{"compound": "In2B4N5As", "space_group": "Cm", "method": "PET-MAD-S 1.6 (machine-learned potential)", "remark": "doubtful: it includes the strain energy of another functional's geometry", "formation energy [eV/atom]": -0.5}
{"compound": "ReRu", "space_group": "P-3m1", "method": "PBE", "formation energy [eV/atom]": 0.0}
{"compound": "CoIn3", "space_group": "P6_3/mmc", "method": "LDA", "remark": "doubtful: it includes the strain energy of another functional's geometry", "formation energy [eV/atom]": 0.3}
{"compound": "θ-TaN", "space_group": "P-6m2", "method": "SCAN", "formation energy [eV/atom]": -1.3, "lab value": "TaN (phase not stated): formation enthalpy = -58.2 kcal/mol (298 K)"}
{"compound": "PtAgCuAl", "space_group": "Pmmm", "method": "SevenNet-l3i5 (machine-learned potential)", "formation energy [eV/atom]": -0.4}
{"compound": "AuBO2", "space_group": "R-3m", "method": "PBE", "formation energy [eV/atom]": -0.5}
{"compound": "CoCu", "space_group": "P-6m2", "method": "PBE", "formation energy [eV/atom]": 0.1}
{"compound": "Sb2WO6", "space_group": "Aea2", "method": "PBEsol", "formation energy [eV/atom]": -1.8}
{"compound": "Sr2PtO2S2", "space_group": "Imm2", "method": "vdW-DF-C09", "formation energy [eV/atom]": -1.7}
{"compound": "Na3CaLuSe4", "space_group": "P-43m", "method": "PBEsol", "formation energy [eV/atom]": -1.2}
{"compound": "Ba2CuSe3", "space_group": "P-6", "method": "PBEsol", "formation energy [eV/atom]": -1.0}
{"compound": "Y2O3", "space_group": "R-3c", "method": "LDA", "formation energy [eV/atom]": -3.9, "lab value": "Y2O3 (C): formation enthalpy = -1905.3 kJ/mol (298 K)"}
{"compound": "PbCdSeTe", "space_group": "R3m", "method": "PET-OMat-S (machine-learned potential)", "formation energy [eV/atom]": -0.4}
{"compound": "Ta2O5", "space_group": "I4/mmm", "method": "PBEsol", "formation energy [eV/atom]": -2.7, "lab value": "Ta2O5 (phase not stated): formation enthalpy = -2090 kJ/mol (298 K)"}
{"compound": "Li3Ni2O2F3", "space_group": "I4/mmm", "method": "PBE+U", "formation energy [eV/atom]": -2.4}
{"compound": "rutile VO2", "space_group": "P4_2/mnm", "method": "RPBE", "formation energy [eV/atom]": -2.4, "lab value": "formation enthalpy = -713 kJ/mol (tetragonal)"}
{"compound": "In4PAs2Sb", "space_group": "Amm2", "method": "PBE", "formation energy [eV/atom]": -0.2}
{"compound": "Cs3Ag2Cl5", "space_group": "P4/mmm", "method": "PET-MAD-S 1.6 (machine-learned potential)", "formation energy [eV/atom]": -1.5}
{"compound": "CdZn2In2O6", "space_group": "R3m", "method": "r2SCAN", "remark": "doubtful: it includes the strain energy of another functional's geometry", "formation energy [eV/atom]": -1.6}
{"compound": "InLiS", "space_group": "P4/mmm", "method": "WC", "formation energy [eV/atom]": -0.6}
{"compound": "ordered Hf0.5Ti0.5Si", "space_group": "Cmmm", "method": "PBE", "formation energy [eV/atom]": -0.5}
{"compound": "Ga7N3As3Sb", "space_group": "R3m", "method": "LDA", "formation energy [eV/atom]": -0.1}
{"compound": "delta-LiV2O5", "method": "RPBE", "remark": "doubtful: it includes the strain energy of another functional's geometry", "formation energy [eV/atom]": -2.1}
{"compound": "NbTiSiGe", "space_group": "Pm", "method": "LDA", "formation energy [eV/atom]": -0.6}